ωB97M-V//ωB97X-D3(BJ) gives gaseous CoH(cod) (name: (1,5-cyclooctadiene)hydridocobalt) (remark: a ground state's spin is unsure) a cobalt 3d content of the orbital vacated by vertical electron removal of 92 % and an RMS radius of the vertically ionized orbital of 0.9 Å.